formula	case	theory	remark	reaction energy (each species adsorbed separately) [eV]
splitting of BH$_2$OC(CH$_3$)(CHC(CH$_3$)(O))* on Ru(0001) into co-product adsorbates acetylacetonate (acac*) and BH$_2$*	acac: acetylacetonate	r2SCAN+rVV10//rev-vdW-DF2	not checked against measurements	0.39
the reaction MoO2Cl* → MoO2* + Cl* on Mo(321)	-	optB88-vdW//rev-vdW-DF2	this method puts whole depositions too far uphill	-0.92